{"compound": "WMoSe4", "space_group": "Pmmn", "system": "two-dimensional crystal, 1 ML", "method": "optB88-vdW", "VBM depth below vacuum [eV]": 5.42}
{"compound": "YAlN2", "space_group": "R-3m", "system": "(11-20) surface, 6.4 Å film", "method": "GGA-PBEsol", "average nearest-neighbour interatomic distance [angstrom]": 1.969, "slab thickness d between the centres of the outermost atoms [angstrom]": 5.340, "shortest interatomic distance [angstrom]": 1.858}
{"compound": "CoNiAlAs", "space_group": "Pmc21", "method": "MACE-MPA-0 (machine-learned potential)", "minimum optical phonon frequency ω_min at the Γ point (imaginary modes negative) [cm⁻¹]": 119.0}
{"compound": "Sn3Ge3N8", "space_group": "Pm", "system": "Ga incorporated on the Sn sublattice (Ga_Sn) (site 2 of 3), 1 in every 6 substituted", "method": "DFT-LDA", "calculated widest band gap in the vicinity of the Fermi level [eV]": 1.229, "calculated HOMO-LUMO gap [eV]": 0.000}
{"compound": "CSi3", "space_group": "P3m1", "method": "GGA-PBEsol", "electronic DOS in a window of about ±0.2 eV centered on the Fermi energy [states/eV per atom]": 0.246, "average Fermi velocity [10⁵ m/s]": 5.516}
{"compound": "zinc-blende SnC", "space_group": "F-43m", "system": "B substituting for Sn, 25% B", "method": "PBE+D3(BJ)", "remark": "doubtful", "total spin moment m_s of the cell [Bohr magnetons]": 0.020, "maximum spin magnetic moment on a single atom [Bohr magnetons]": 0.006}
{"compound": "Sc5InN6", "space_group": "P2/m", "system": "neutral N vacancy defect (Vac_N) (site 3 of 4), 24-atom supercell", "method": "r²SCAN", "mean radial displacement of the defect's first coordination shell (positive outward) [angstrom]": 0.072, "maximum host-atom displacement [angstrom]": 0.077}
{"compound": "M'-yttrium tantalate", "method": "GGA-PBE", "shortest interatomic distance [angstrom]": 1.877}
{"compound": "tungsten (W)", "system": "(111) facet, film thickness 7.4 Å", "method": "spline MEAM (force field)", "surface energy per unit area [J m⁻²]": 3.82, "experiment": "W (Im-3m): mean surface energy 2.8 J/m² (crystal-vapor)"}
{"compound": "hexagonal copper(II) sulfide(0001) slab", "system": "film thickness 13.7 Å", "method": "r²SCAN", "remark": "doubtful: it includes the strain energy of another functional's geometry", "surface energy per unit area [J m⁻²]": 0.69}
{"compound": "cubic gallium nitride(110) slab", "system": "film thickness 9.5 Å", "method": "GGA-PBE", "E_vac − E_CBM [eV]": 3.97, "experiment": "GaN (wurtzite, P63mc): electron affinity 4.1 eV (298 K)"}
{"compound": "Ni2AsSb(11-20) slab", "space_group": "P-6m2", "system": "film thickness 7.5 Å", "method": "GGA-PBEsol", "electronic DOS in a window of about ±0.2 eV centered on the Fermi energy [states/eV per atom]": 0.595}
{"compound": "tetragonal rutile tin dioxide", "method": "MACE-MPA-0 (machine-learned potential)", "formation energy per atom [eV per atom]": -1.82, "experiment": "formation enthalpy -138.7 kcal/mol (298 K, CO/CO2 equilibrium)"}
{"compound": "bct tin(110) slab", "space_group": "I4/mmm", "system": "film thickness 20.1 Å", "method": "GGA-PBEsol", "remark": "doubtful: it includes the strain energy of another functional's geometry", "surface energy per unit area [J m⁻²]": 0.48, "experiment": "Sn (phase not stated): mean surface energy 0.685 J/m² (at high temperature, zero creep)"}
{"compound": "HfTa2Si6", "space_group": "C222", "system": "neutral Hf vacancy defect (Vac_Hf), 36-atom supercell", "method": "r²SCAN", "electronic DOS in a window of about ±0.4 eV centered on the Fermi energy [states/eV per atom]": 0.262}
{"compound": "Tl4Al4P4Sb3As", "space_group": "P3m1", "method": "GGA-PBE", "electronic DOS in a window of about ±0.4 eV centered on the Fermi energy [states/eV per atom]": 0.199}
{"compound": "SiGe", "space_group": "P3m1", "system": "neutral Si vacancy defect (Vac_Si) (site 1 of 6), 48-atom supercell", "method": "GGA-PBE", "remark": "doubtful", "total spin moment m_s of the cell [Bohr magnetons]": 0.318, "maximum spin magnetic moment on a single atom [Bohr magnetons]": 0.038}
{"compound": "EuGaAl2As", "space_group": "P3m1", "method": "r²SCAN", "remark": "doubtful", "electronic DOS in a window of about ±0.4 eV centered on the Fermi energy [states/eV per atom]": 0.589, "spin polarization near the Fermi level [%]": 66.06}
{"compound": "WMoAl10", "space_group": "P312", "system": "Ga incorporated on the Al sublattice (Ga_Al) (site 4 of 5), 1 in every 30 substituted", "method": "GGA-PBE", "electronic DOS in a window of about ±0.4 eV centered on the Fermi energy [states/eV per atom]": 0.199}
{"compound": "InGaPAs", "space_group": "Pmm2", "method": "r²SCAN", "bulk modulus B [GPa]": 71}
{"compound": "TiGeSi(100) slab", "space_group": "Fdd2", "system": "film thickness 4.9 Å", "method": "BLYP", "workfunction [eV]": 4.31}
{"compound": "SnSi3Ge4", "space_group": "Pmm2", "system": "As incorporated on the Ge sublattice (As_Ge) (next to 2 Si and 2 Sn), 1 in every 16 substituted", "method": "GGA-PBEsol", "substitution energy E_sub [eV]": 0.37}
{"compound": "sulfur (S)", "space_group": "P3221", "system": "substitutional Sb (Sb_S), 1 in every 27 substituted", "method": "GGA-PBEsol", "total spin moment m_s of the cell [Bohr magnetons]": 1, "maximum spin magnetic moment on a single atom [Bohr magnetons]": 0.303}
{"compound": "TiGeO4(100) slab", "space_group": "Pmn21", "system": "film thickness 7.3 Å", "method": "HSEsol", "calculated band gap E_g [eV]": 3.33}